Calculated properties

compound & symmetry & case & method & remark & result \\
\hline
Cu$_{2}$GaS$_{3}$ & No. 9 & - & DFT-HSE06 & - & energy of formation -0.52 eV per atom \\
Ba$_{2}$In$_{7}$Ge & No. 115 & (1 1 2) surface & DFT-r2SCAN & on (112), N next to Ba and In, H to Ge & energy of NH3's fragments side by side in r2SCAN 0.10 eV \\